First-principles data

H3O⁺-promoted hydrolysis of the Si–N bond of the Si3N4 model cluster SiF3-NHSiH3 in water, 1 M etchant, 6 more waters treated explicitly, associative channel | LC-ωPBE-D3(BJ)/SMD//B3LYP-D4 (remark: this method missed its lab check) | relative Gibbs energy of the pre-reactive complex (25 °C, separated reactants as zero) 32.4 kJ mol⁻¹ | activation free energy from the separated reactants to the first transition state (Si–O bond formation) at 25 °C 39.4 kJ mol⁻¹ | Gibbs free energy of the first intermediate (adduct) relative to the separated reactants at 25 °C 20.5 kJ mol⁻¹ | G(TS2) − G(separated reactants) for H transfer at 25 °C 23.2 kJ mol⁻¹ | Gibbs free energy of the second intermediate (adduct) relative to the separated reactants at 25 °C 16.3 kJ mol⁻¹ | G_rel of the 3rd TS (H transfer, T = 25 °C, zero at separated reactants) 18.2 kJ mol⁻¹
Ge–F cleavage reaction of Ge(OH)3-F with HF2⁻ in water, 1 M etchant, 3 more waters treated explicitly, associative channel | LC-ωPBE-D3(BJ)/SMD//B3LYP-D4 (remark: this method missed its lab check) | relative Gibbs energy of the pre-reactive complex (25 °C, separated reactants as zero) 11.3 kJ mol⁻¹ | first transition-state free energy with respect to infinitely separated reactants (germanium–fluorine bond formation and hydrogen transfer, 25 °C) 24.2 kJ mol⁻¹ | Gibbs free energy of the intermediate (adduct) relative to the separated reactants at 25 °C -5.0 kJ mol⁻¹ | free-energy change from the separated reactants to the second transition state (Ge–F bond scission accompanied by hydrogen transfer) at 25 °C 20.3 kJ mol⁻¹ | Gibbs free energy of the product complex relative to the separated reactants at 25 °C -7.6 kJ mol⁻¹
the aqueous cleavage of the Si-O bond of Si(CH3)(OH)2-OSi(OH)3 (a cluster model of a low-k organosilicate) by HF with HCl, 3 further explicit waters, etchant at 1 mol/L, its parts already together, associative path | r²SCAN-D4/SMD//B3LYP-D4 (remark: this method missed its lab check) | relative Gibbs energy of the pre-reactive complex (25 °C, separated reactants as zero) 4.6 kJ mol⁻¹ | Gibbs energy change at 25 °C on going from the separated reactants to transition state 1 (Si-F formation accompanied by 2 H transfers) 41.0 kJ mol⁻¹ | Gibbs free energy of the first intermediate (adduct) relative to the separated reactants at 25 °C 33.3 kJ mol⁻¹ | G(TS2) − G(separated reactants) for H transfer at 25 °C 39.9 kJ mol⁻¹ | Gibbs free energy of the second intermediate (adduct) relative to the separated reactants at 25 °C 38.3 kJ mol⁻¹ | Gibbs free energy of the product complex relative to the separated reactants at 25 °C -6.2 kJ mol⁻¹
Si-Si bond cleavage in Si(SiH3)2(OH)-SiH3 (a cluster model of silicon) by OH⁻ in aqueous solution, without additional explicit water molecules, etchant 1 mol L⁻¹, associative route | DLPNO-CCSD(T)/CBS//B3LYP-D4 plus ωB97M-V/SMD solvation (remark: this method missed its lab check; with so few waters the separated reactants lie too high, so the etchant seems too reactive) | relative Gibbs energy of the pre-reactive complex (25 °C, separated reactants as zero) -55.6 kJ mol⁻¹ | first transition-state free energy with respect to infinitely separated reactants (silicon–oxygen bond formation and hydrogen transfer, 25 °C) 10.7 kJ mol⁻¹ | Gibbs free energy of the first intermediate (adduct) relative to the separated reactants at 25 °C -35.6 kJ mol⁻¹ | free energy of the Si–Si cleavage transition state TS2 at 25 °C relative to the reactants at infinite separation -21.2 kJ mol⁻¹ | relative Gibbs energy ΔG of INT2 (bond cleaved, incoming group bound to the central atom, 25 °C, separated reactants as zero) -43.1 kJ mol⁻¹ | G_rel of the 3rd TS (H transfer, T = 25 °C, zero at separated reactants) -35.9 kJ mol⁻¹
Si–F cleavage reaction of Si(OH)3-F with OH⁻ in water, 1 M etchant, 2 more waters treated explicitly, associative channel | DLPNO-CCSD(T)/CBS//B3LYP-D4 plus ωB97M-V/SMD solvation (remark: this method missed its lab check) | relative Gibbs energy of the pre-reactive complex (25 °C, separated reactants as zero) -35.4 kJ mol⁻¹ | first transition-state free energy with respect to infinitely separated reactants (silicon–oxygen bond formation and hydrogen transfer, 25 °C) 18.8 kJ mol⁻¹ | Gibbs free energy of the intermediate (adduct) relative to the separated reactants at 25 °C -33.0 kJ mol⁻¹ | free energy of the second transition state (Si–F bond breaking) relative to the isolated reactants at 25 °C -25.1 kJ mol⁻¹ | Gibbs free energy of the product complex relative to the separated reactants at 25 °C -45.3 kJ mol⁻¹
HF-mediated aqueous cleavage of the Si-O bond, deposited-SiO2 cluster model Si(OH)3-OC(O)CH3, 1 M etchant, 3 more waters treated explicitly, associative channel | ωB97M-V/SMD//B3LYP-D4 (remark: this method missed its lab check) | relative Gibbs energy of the pre-reactive complex (25 °C, separated reactants as zero) 17.9 kJ mol⁻¹ | Gibbs energy change at 25 °C on going from the separated reactants to transition state 1 (Si-F formation accompanied by 2 H transfers) 39.1 kJ mol⁻¹ | Gibbs free energy of the first intermediate (adduct) relative to the separated reactants at 25 °C 8.3 kJ mol⁻¹ | G(TS2) − G(separated reactants) for H transfer at 25 °C 11.7 kJ mol⁻¹ | Gibbs free energy of the second intermediate (adduct) relative to the separated reactants at 25 °C 11.1 kJ mol⁻¹ | Gibbs free energy of the product complex relative to the separated reactants at 25 °C -23.5 kJ mol⁻¹
aqueous cleavage of the Ge-F bond of Ge(OH)3-F by F⁻, 1 M etchant, 3 more waters treated explicitly, associative channel | DLPNO-CCSD(T)/CBS//B3LYP-D4 plus ωB97M-V/SMD solvation (remark: this method missed its lab check) | relative Gibbs energy of the pre-reactive complex (25 °C, separated reactants as zero) 11.1 kJ mol⁻¹ | activation free energy from the separated reactants to the first transition state (Ge–F bond formation) at 25 °C 25.7 kJ mol⁻¹ | Gibbs free energy of the intermediate (adduct) relative to the separated reactants at 25 °C -8.5 kJ mol⁻¹ | free energy of the second transition state (Ge–F bond breaking) relative to the isolated reactants at 25 °C 22.2 kJ mol⁻¹ | Gibbs free energy of the product complex relative to the separated reactants at 25 °C 11.9 kJ mol⁻¹
water attack on cluster-modeled ScN (ScF2(H2O)-NHSc(OH)2(H2O)) with Sc-N bond rupture in aqueous solution, model with 3 extra explicit waters, bond hydrolysis in pure water | ωB97M-V/SMD//B3LYP-D4 (remark: this method missed its lab check; includes the metal's uptake of water; the metal may hold too few waters; forms with a further bridge, which can be much lower, were left out) | relative Gibbs energy of the pre-reactive complex (25 °C, separated reactants as zero) -82.8 kJ mol⁻¹ | Gibbs energy of the transition state relative to the separated reactants (Sc-N breaking and H transfer, 25 °C) -37.7 kJ mol⁻¹ | Gibbs free energy of the product complex relative to the separated reactants at 25 °C -147.2 kJ mol⁻¹